Simulation summary

Within r²SCAN+rVV10, CsAg2TaS4 in Ama2 is found to have an effective mass of electrons of 2.30 m_0.
Within r²SCAN+rVV10, CaPbI4 in C2/m, no. 12 is found to have an effective mass of electrons of 0.48 m_0.
C14H19NO2 in P21 was studied in r²SCAN+rVV10, where its effective mass of electrons equals 11.00 m_0.
Within r²SCAN+rVV10, Ag2CuBr4 in I-42m, no. 121 is found to have an effective mass of electrons of 9.80 m_0.
KNp3O9 in Pm, no. 6 was studied in r2SCAN, where its effective mass of electrons equals 2.00 m_0.
Within r2SCAN, K4V(CN)6 in P21/c, no. 14 is found to have an effective mass of electrons of 2.40 m_0.
Within r2SCAN, Na2Mg2FeH8 in Pbam, no. 55 is found to have an effective mass of electrons of 1.10 m_0.
Rb3La2NpS6 in C2/m was studied in r²SCAN+rVV10, where its effective mass of electrons equals 0.65 m_0.
Ca2MnAs2 in Ibam was studied in r2SCAN, where its effective mass of electrons equals 0.68 m_0.
C12H10N2O3 in P-1, no. 2 was studied in r²SCAN+rVV10, where its effective mass of electrons equals 6.60 m_0.
Within r²SCAN+rVV10, Fr2USe4 in I4/mmm is found to have an effective mass of electrons of 2.70 m_0.
Within r²SCAN+rVV10, Y3ScSe6 in R-3, no. 148 is found to have an effective mass of electrons of 2.10 m_0.
Ca6SeS5 in C2/m was studied in r2SCAN, where its effective mass of electrons equals 0.43 m_0.
Within r²SCAN+rVV10, KHgTlSe in F-43m, no. 216 is found to have an effective mass of electrons of 0.38 m_0.
MgScVS4 in Imma, no. 74 was studied in r2SCAN, where its effective mass of electrons equals 1.20 m_0.
Within r²SCAN+U, NaMgMnCl6 in C2/c is found to have an effective mass of electrons of 10.00 m_0.
Within r2SCAN, CaAg2O4 in Pbcm, no. 57 is found to have an effective mass of electrons of 0.99 m_0.
NiGaTeO6 in P-31c, no. 163 was studied in r²SCAN+U, where its effective mass of electrons equals 6.70 m_0.
Sc2Se2S in C2/m, no. 12 was studied in r2SCAN, where its effective mass of electrons equals 0.48 m_0.
Fr2ReI6 in Fm-3m, no. 225 was studied in r²SCAN+rVV10, where its effective mass of electrons equals 1.40 m_0.
SrThAs2 in R-3m was studied in r²SCAN+rVV10, where its effective mass of electrons equals 0.29 m_0.
Dy-BTC (C9H3DyO6) was studied in r²SCAN+rVV10, where its effective mass of electrons equals 14.00 m_0.
Within r²SCAN+U, NiCr2PaO8 in I-4m2, no. 119 is found to have an effective mass of electrons of 4.90 m_0.
Ru(HF2)F3 in C2/c, no. 15 was studied in r²SCAN+rVV10, where its effective mass of electrons equals 45.00 m_0.
Pb2ZrTiO6 (PZT 50/50) in Cc, no. 9 was studied in r2SCAN, where its effective mass of electrons equals 3.50 m_0.
CsKGeTeS2 in C2/m, no. 12 was studied in r²SCAN+rVV10, where its effective mass of electrons equals 1.20 m_0.
Within r²SCAN+U, Ag(VO)2(PO4)2 in P21/c is found to have an effective mass of electrons of 18.00 m_0.
Within r²SCAN+rVV10, K3CrPu2Te6 in C2/m, no. 12 is found to have an effective mass of electrons of 3.70 m_0.
BaMnS2 in P4/nmm was studied in r²SCAN+rVV10, where its effective mass of electrons equals 1.20 m_0.
LiV3Co4Sb4 in I-42m, no. 121 was studied in r2SCAN, where its effective mass of electrons equals 1.00 m_0.
Ba5In2Sb6 in Pbam was studied in r²SCAN+rVV10, where its effective mass of electrons equals 0.33 m_0.
Within r2SCAN, Cd3NpO6 in R-3, no. 148 is found to have an effective mass of electrons of 25.00 m_0.